DFT results

Formula	Space group	Case	Method	Remark	Result
ZrTiSe4	P2/m	-	OFR2	doubtful: it includes the strain energy of another functional's geometry	energy of mixing from TiSe2 and ZrSe2 in the P-3m1 structure 19.66 meV/atom
Al2 As7 Ga1 In4	Cm	neutral As vacancy defect (site 4 of 7), cell size N_atoms = 42	DFT-LDA	-	theoretical gap between filled and empty levels 0.000 eV
Ag1 Mg5 Zn2	Fmmm	-	HSEsol	-	density of states within about 0.4 eV of the Fermi level 0.275 states/eV per atom
Lu1 Rh1 Sn1	P31m	Pt atom occupying a Rh lattice site (next to 6 Lu and 3 Sn), site fraction 1/9	r2SCAN+SOC	-	density of states within about 0.4 eV of the Fermi level 0.478 states/eV per atom
(110) Ir1 Ni1 Y2 surface	Fm-3m	film thickness 9.5 Å	r²SCAN	-	surface energy 1.29 J/m²
Ag1 In5 La1	P4/mmm	neutral In vacancy defect (11-fold site), cell size N_atoms = 28	HSE	-	density of states within about 0.4 eV of the Fermi level 0.391 states/eV per atom
SrAgBiSe3	P21/m	neutral Se vacancy (next to 1 Ag, 2 Bi and 3 Sr), 24-atom cell, from the pure elements	DFT-LDA	doubtful: it includes the strain energy of another functional's geometry	formation energy 2.22 eV
(001) Au1 Ti2 surface	I4/mmm	film thickness 11.1 Å	r2SCAN+rVV10	-	density of states within about 0.2 eV of the Fermi level 1.561 states/eV per atom
(010) Ag1 Ni1 Se3 surface	C2/m	film thickness 17.3 Å	r²SCAN	-	work function 5.20 eV
Y2MnSe4	I41/amd	I substituting for Se, 1 in 16	r²SCAN	doubtful: the moment doesn't fit the electron count, so bands are partly filled on this k-mesh	net spin moment of the cell 19.88 μB; largest spin moment on one atom 4.496 μB
SrMg2Rh2	P4/mbm	(100) surface, 7.8 Å film	DFT-LDA	-	density of states within about 0.2 eV of the Fermi level 0.722 states/eV per atom
Mo1 P1	-	(110) slab, thickness ≈ 8 Å, As substituted for the outermost P	HSE	-	theoretical band gap 0.00 eV
Ba5 S6 Sn1	C2/m	-	DD-RSH-CAM	-	theoretical widest gap near the Fermi level 3.060 eV; theoretical gap between filled and empty levels 3.060 eV
Co4 Fe1 Ga3	P4/mmm	Ni atom occupying a Fe lattice site, site fraction 1/4	PET-OMat-S (machine-learned potential)	-	substitution energy 0.47 eV
(110) Ba1 In5 Y4 surface	P4/mmm	film thickness 8.0 Å	HSE	-	work function 3.54 eV
Mo1 S3 Te1 W1	Pm	two-dimensional (2D) nanosheet, 2-layer	HSE06+D3	-	cleavage energy 0.37 J/m²
CeY3Rh4P4	C2	-	PET-OMat-S (machine-learned potential)	-	transverse speed of sound in a polycrystal 2.264 km/s; elastic Debye temperature 286.0 K
P3 Pd4 Sr2 Zn1	P-4m2	Cd atom occupying a Pd lattice site (site 1 of 3), site fraction 1/16	r2SCAN+rVV10	-	substitution energy 0.77 eV
(110) Cs2 Ni3 S4 surface	Fmmm	film thickness 5.0 Å	PET-OMat-S (machine-learned potential)	-	surface energy 0.57 J/m²
Ag1 Mn1 Se2	R3m	-	r²SCAN	not the ground state	theoretical band gap 0.00 eV
(110) Al1 Co2 Ir1 surface	P4/mmm	film thickness 5.5 Å	DFT-LDA	-	theoretical band gap 0.00 eV
Cr12 Si3 Sn1	Fm-3	-	HSE	-	theoretical band gap 0.00 eV
Ag4In5	C2/m	Pb substituting for In (10-fold site), 1 in 15	PET-OMAD-S (machine-learned potential)	-	substitution energy 0.08 eV
Al6 Co1 Cu2 Ir1	P3m1	-	DFT-LDA	-	density of states within about 0.4 eV of the Fermi level 0.285 states/eV per atom